Computed values

formula	space group	method	result
Y3Pd2Ga4	No. 12	r2SCAN	plasma frequency 3.60 eV; r.m.s. Fermi speed 4.54 ×10⁵ m/s; ρ·λ 18.5 ×10⁻¹⁶ Ω m²; smallest principal plasma frequency 2.77 eV; maximum plasma frequency 4.53 eV; resistivity–mean free path product along the best axis 12.5 ×10⁻¹⁶ Ω m²
Y3Au2Al9	No. 71	r2SCAN	plasma frequency 3.24 eV; r.m.s. Fermi speed 5.74 ×10⁵ m/s; ρ·λ 28.6 ×10⁻¹⁶ Ω m²; smallest principal plasma frequency 2.28 eV; maximum plasma frequency 3.82 eV; resistivity–mean free path product along the best axis 20.6 ×10⁻¹⁶ Ω m²
LaMg7Cu5	No. 44	r2SCAN	plasma frequency 3.65 eV; r.m.s. Fermi speed 4.33 ×10⁵ m/s; ρ·λ 17.3 ×10⁻¹⁶ Ω m²; smallest principal plasma frequency 3.42 eV; maximum plasma frequency 3.93 eV; resistivity–mean free path product along the best axis 15.5 ×10⁻¹⁶ Ω m²
cubic perovskite BaRuO3	No. 221	r2SCAN	plasma frequency 4.20 eV; r.m.s. Fermi speed 5.96 ×10⁵ m/s; ρ·λ 16.8 ×10⁻¹⁶ Ω m²; transport spin polarization -43 %
Au3HfTe4	No. 215	r2SCAN+rVV10	plasma frequency 2.83 eV; r.m.s. Fermi speed 4.52 ×10⁵ m/s; ρ·λ 28.8 ×10⁻¹⁶ Ω m²
C14 NbFe2	-	r2SCAN	plasma frequency 2.75 eV; r.m.s. Fermi speed 2.18 ×10⁵ m/s; ρ·λ 15.7 ×10⁻¹⁶ Ω m²; smallest principal plasma frequency 2.64 eV; maximum plasma frequency 2.80 eV; resistivity–mean free path product along the best axis 15.4 ×10⁻¹⁶ Ω m²
CrPd5As	No. 123	r2SCAN	plasma frequency 3.45 eV; r.m.s. Fermi speed 3.74 ×10⁵ m/s; ρ·λ 16.4 ×10⁻¹⁶ Ω m²; smallest principal plasma frequency 3.37 eV; maximum plasma frequency 3.49 eV; resistivity–mean free path product along the best axis 16.3 ×10⁻¹⁶ Ω m²
Y2Cu4ZnSi3	No. 115	r2SCAN	plasma frequency 5.09 eV; r.m.s. Fermi speed 7.15 ×10⁵ m/s; ρ·λ 14.6 ×10⁻¹⁶ Ω m²; smallest principal plasma frequency 4.64 eV; maximum plasma frequency 5.31 eV; resistivity–mean free path product along the best axis 13.1 ×10⁻¹⁶ Ω m²
Hf2Ru3In	No. 123	r2SCAN	plasma frequency 4.52 eV; r.m.s. Fermi speed 6.03 ×10⁵ m/s; ρ·λ 15.4 ×10⁻¹⁶ Ω m²; smallest principal plasma frequency 4.51 eV; maximum plasma frequency 4.52 eV; resistivity–mean free path product along the best axis 13.9 ×10⁻¹⁶ Ω m²
NbCrB4	No. 71	r2SCAN	plasma frequency 3.15 eV; r.m.s. Fermi speed 3.56 ×10⁵ m/s; ρ·λ 19.4 ×10⁻¹⁶ Ω m²; smallest principal plasma frequency 2.94 eV; maximum plasma frequency 3.48 eV; resistivity–mean free path product along the best axis 16.3 ×10⁻¹⁶ Ω m²
Rh5CuIn6	No. 10	r2SCAN	plasma frequency 4.69 eV; r.m.s. Fermi speed 5.73 ×10⁵ m/s; ρ·λ 14.7 ×10⁻¹⁶ Ω m²; smallest principal plasma frequency 3.78 eV; maximum plasma frequency 5.60 eV; resistivity–mean free path product along the best axis 10.5 ×10⁻¹⁶ Ω m²
HfPd14In	No. 123	r2SCAN	plasma frequency 4.05 eV; r.m.s. Fermi speed 3.32 ×10⁵ m/s; ρ·λ 11.9 ×10⁻¹⁶ Ω m²; smallest principal plasma frequency 3.62 eV; maximum plasma frequency 4.25 eV; resistivity–mean free path product along the best axis 11.2 ×10⁻¹⁶ Ω m²
Li2RhH4	No. 139	r2SCAN	plasma frequency 4.83 eV; r.m.s. Fermi speed 11.5 ×10⁵ m/s; ρ·λ 24.2 ×10⁻¹⁶ Ω m²; smallest principal plasma frequency 0.34 eV; maximum plasma frequency 5.91 eV; resistivity–mean free path product along the best axis 16.2 ×10⁻¹⁶ Ω m²
Ta3VO8	No. 8	r2SCAN+U	plasma frequency 1.95 eV; r.m.s. Fermi speed 5.14 ×10⁵ m/s; ρ·λ 73.0 ×10⁻¹⁶ Ω m²; smallest principal plasma frequency 0.31 eV; maximum plasma frequency 2.97 eV; resistivity–mean free path product along the best axis 33.1 ×10⁻¹⁶ Ω m²
AuSn	No. 139	r2SCAN	plasma frequency 7.96 eV; r.m.s. Fermi speed 11.4 ×10⁵ m/s; ρ·λ 9.30 ×10⁻¹⁶ Ω m²; smallest principal plasma frequency 7.79 eV; maximum plasma frequency 8.28 eV; resistivity–mean free path product along the best axis 8.83 ×10⁻¹⁶ Ω m²
CaRu2Al2B	P4/mmm	r2SCAN	plasma frequency 4.12 eV; r.m.s. Fermi speed 5.48 ×10⁵ m/s; ρ·λ 16.2 ×10⁻¹⁶ Ω m²; smallest principal plasma frequency 4.10 eV; maximum plasma frequency 4.13 eV; resistivity–mean free path product along the best axis 16.0 ×10⁻¹⁶ Ω m²
Sc6ZrAl	No. 65	r2SCAN	plasma frequency 1.79 eV; r.m.s. Fermi speed 1.69 ×10⁵ m/s; ρ·λ 27.9 ×10⁻¹⁶ Ω m²; smallest principal plasma frequency 1.26 eV; maximum plasma frequency 2.32 eV; resistivity–mean free path product along the best axis 17.9 ×10⁻¹⁶ Ω m²
Ba3Pt8Ag	No. 160	r2SCAN	plasma frequency 3.92 eV; r.m.s. Fermi speed 4.31 ×10⁵ m/s; ρ·λ 15.5 ×10⁻¹⁶ Ω m²; smallest principal plasma frequency 3.83 eV; maximum plasma frequency 4.11 eV; resistivity–mean free path product along the best axis 13.4 ×10⁻¹⁶ Ω m²
Ni2Ru3Ir6	No. 2	r2SCAN	plasma frequency 4.32 eV; r.m.s. Fermi speed 3.04 ×10⁵ m/s; ρ·λ 8.92 ×10⁻¹⁶ Ω m²; smallest principal plasma frequency 3.97 eV; maximum plasma frequency 4.60 eV; resistivity–mean free path product along the best axis 7.96 ×10⁻¹⁶ Ω m²
Mg2Ir5SiB2	No. 127	r2SCAN	plasma frequency 3.92 eV; r.m.s. Fermi speed 7.84 ×10⁵ m/s; ρ·λ 26.7 ×10⁻¹⁶ Ω m²; smallest principal plasma frequency 3.20 eV; maximum plasma frequency 5.05 eV; resistivity–mean free path product along the best axis 16.7 ×10⁻¹⁶ Ω m²
MgInGa3	No. 14	r2SCAN	plasma frequency 4.80 eV; r.m.s. Fermi speed 7.72 ×10⁵ m/s; ρ·λ 17.6 ×10⁻¹⁶ Ω m²; smallest principal plasma frequency 3.70 eV; maximum plasma frequency 5.65 eV; resistivity–mean free path product along the best axis 13.3 ×10⁻¹⁶ Ω m²
Y12Cu5Bi	No. 71	r2SCAN	plasma frequency 1.44 eV; r.m.s. Fermi speed 1.55 ×10⁵ m/s; ρ·λ 41.0 ×10⁻¹⁶ Ω m²; smallest principal plasma frequency 1.35 eV; maximum plasma frequency 1.53 eV; resistivity–mean free path product along the best axis 38.2 ×10⁻¹⁶ Ω m²
Mo5B2As	No. 140	r2SCAN	plasma frequency 4.63 eV; r.m.s. Fermi speed 4.04 ×10⁵ m/s; ρ·λ 9.90 ×10⁻¹⁶ Ω m²; smallest principal plasma frequency 4.63 eV; maximum plasma frequency 4.64 eV; resistivity–mean free path product along the best axis 9.62 ×10⁻¹⁶ Ω m²
Zr2CrIr2CuAl2	No. 115	r2SCAN	plasma frequency 2.74 eV; r.m.s. Fermi speed 4.54 ×10⁵ m/s; ρ·λ 30.7 ×10⁻¹⁶ Ω m²; smallest principal plasma frequency 2.09 eV; maximum plasma frequency 3.72 eV; resistivity–mean free path product along the best axis 17.8 ×10⁻¹⁶ Ω m²